First-principles data

* beta-bismuth(III) oxide, element: O: r2SCAN, with a core hole average O 1s core-electron binding energy (CEBE) in the core-hole approach 527.88 eV, site-to-site spread in O 1s binding energy (max − min) 0.60 eV